{"compound": "titanium niobium carbide (TiNb2C2)", "space_group": "R-3m, rhombohedral", "method": "MACE-MPA-0 (machine-learned potential)", "volume [Å³ per atom]": 12.5}
{"compound": "EuMn2Bi2", "space_group": "P-3m1", "method": "PET-OMat-S (machine-learned potential)", "remark": "not the ground state", "lowest optical phonon at the zone centre (negative if imaginary) [cm⁻¹]": 36.05}
{"compound": "CuAl2-type AgIn2", "system": "(110) plane strained biaxially by -3%", "method": "HISS", "lowest optical phonon at the zone centre (negative if imaginary) [cm⁻¹]": 50.15}
{"compound": "intermetallic AgAl5", "space_group": "C2/m, monoclinic", "method": "DFT-HSE06", "volume [Å³ per atom]": 16.6}
{"compound": "GaAlN2", "space_group": "P4/mmm", "method": "DFT-PBEsol", "remark": "without LO-TO splitting", "top optical phonon [cm⁻¹]": 641}
{"compound": "InBNP", "space_group": "R3m, rhombohedral", "system": "10 GPa", "method": "DFT-PBEsol", "remark": "doubtful: the gap is so narrow that the bands may be crossed or inverted", "calculated smallest direct gap [eV]": 0.118}
{"compound": "SnCdSeTe", "space_group": "P63mc, hexagonal", "method": "rVV10", "elastic constant C13 [GPa]": 11.74, "elastic constant C33 [GPa]": 37.88, "elastic constant C44 [GPa]": 3.70, "Poisson's ratio (Hill average)": 0.342}
{"compound": "Mg2GeO4", "space_group": "I-42d, tetragonal", "method": "DFT-HSE06", "calculated band gap [eV]": 5.16, "measured": "Mg2GeO4 (spinel, Fd-3m): optical gap = 5.1 eV (film, spectroscopic ellipsometry)"}
{"compound": "MgB2GeO6", "space_group": "R-3", "system": "+4.5% biaxial strain in the (11-20) plane", "method": "DFT-r2SCAN", "lattice constant c [Å]": 15.05, "density [g/cm³]": 3.820, "mean distance to the nearest neighbour [Å]": 1.506, "shortest distance from B to its first shell of neighbours [Å]": 1.376, "longest distance from B to its first shell of neighbours [Å]": 1.390, "strain normal to the (11-20) plane [%]": -1.785}
{"compound": "cesium titanium oxide (Cs2Ti2O5)", "space_group": "C2/m, monoclinic", "method": "DFT-PBEsol", "static permittivity": 12.2}
{"compound": "K2PbSe2O8", "space_group": "R-3m, rhombohedral", "system": "(11-20) plane strained biaxially by -2.4%", "method": "DFT-PBEsol", "lowest optical phonon at the zone centre (negative if imaginary) [cm⁻¹]": -28.52, "mean electronic relative permittivity": 3.364, "long-wavelength refractive index (mean over directions)": 1.834}
{"compound": "intermetallic Fe9AlZn2", "space_group": "P-3m1, trigonal", "method": "DFT-PBEsol", "bulk modulus [GPa]": 152}
{"compound": "Sn2Ge4SeTe5", "space_group": "P3m1, trigonal", "method": "PET-MAD-S 1.6 (machine-learned potential)", "elastic constant C44 [GPa]": 28.43, "Poisson's ratio (Hill average)": 0.203, "longitudinal speed of sound in a polycrystal [km/s]": 3.036, "transverse speed of sound in a polycrystal [km/s]": 1.853, "elastic Debye temperature [K]": 198.4}
{"compound": "sodium tantalum bismuth oxide (Na2TaBiO6)", "space_group": "R3, rhombohedral", "method": "DFT-HSE06", "calculated smallest direct gap [eV]": 3.073}
{"compound": "niobium copper carbide (Nb2CuC)", "space_group": "R-3m, rhombohedral", "system": "cell parameters taken from Nb2AuC", "method": "LAK", "density of states within about 0.2 eV of the Fermi level [states/eV per atom]": 0.591, "mean Fermi velocity [10⁵ m/s]": 4.006}
{"compound": "HgB2C8N8", "space_group": "P-3m1", "method": "optPBE-vdW", "energy of formation [eV per atom]": 0.25}